Sb_Sn (site 1 of 2) in Ge9SiSn2 (No. 156) (1-in-8 replacement) was studied in DFT (LDA) (remark: doubtful: it includes the strain energy of another functional's geometry), where its substitution energy E_sub equals 0.38 eV. Within DFT (PBEsol), Na_Ti (site 2 of 2) in D024 Pd3Ti (1-in-12 replacement) is found to have a substitution energy E_sub of 1.85 eV. Within hybrid DFT (HSE06), I_Se (site 1 of 2) in C2NSe3Zr6 (No. 12) (1-in-9 replacement) is found to have a substitution energy E_sub of 2.66 eV. Within hybrid DFT (HSE06), As_Bi in anti-Ruddlesden–Popper Bi2Ca4O (1-in-10 replacement) is found to have a substitution energy E_sub of -0.63 eV. W_Zr in Co4NbZr (No. 216) (1-in-4 replacement) was studied in DFT (LDA) (remark: doubtful: it includes the strain energy of another functional's geometry), where its substitution energy E_sub equals 0.91 eV. Within DFT (r2SCAN), Cl_Se in stannite Cu2Se4SnZn (1-in-16 replacement) (remark: doubtful) is found to have a substitution energy E_sub of 0.17 eV. Within DFT (LDA), I substituting for S (next to 4 Cd) in CdHgSSe (P3m1) (1 in 9) (remark: doubtful: it includes the strain energy of another functional's geometry) is found to have a substitution energy E_sub of 0.59 eV. Pb_In in fluorite-type In2Pt (1-in-16 replacement) was studied in PET-OMAD-S (machine-learned potential), where its substitution energy E_sub equals 0.57 eV. Within DFT (PBEsol), Ge_Sb in I3SbZn3 (No. 6) (1-in-4 replacement) is found to have a substitution energy E_sub of 0.93 eV. Pd substituting for Ag in Sc5Co2Ag (Fmmm) (1 in 4) was studied in DFT (r2SCAN), where its substitution energy E_sub equals -1.27 eV. Within DFT (r2SCAN), Sn_Tl in AuS2Tl (No. 127) (1-in-8 replacement) is found to have a substitution energy E_sub of 1.13 eV. Within DFT (LDA), Se_O (site 3 of 4) in AlLa3O6 (No. 36) (1-in-24 replacement) (remark: doubtful: it includes the strain energy of another functional's geometry) is found to have a substitution energy E_sub of 4.34 eV.